Computed values

At the level of a mean-field microkinetic model on r²SCAN+rVV10//rev-vdW-DF2 (worse than guessing on published processes), thermal ALD of Pt on Pt(111) from Pt(CH3)2(cod), then CH3CH2I, then H2 (doses: 10 Pa for 2 s then 100 Pa for 10 s then 100 Pa for 10 s, with 5 s purges, cod: 1,5-cyclooctadiene) (remark: this model missed its lab check; the precursor already loosens a ligand as it lands; the model has no sink for the precursor's carbon, so any that stays limits growth; self-limited growth) shows a net Pt growth per cycle (300 °C) of 0.88 atoms/nm² and a net Pt growth per cycle (400 °C) of 2.8 atoms/nm².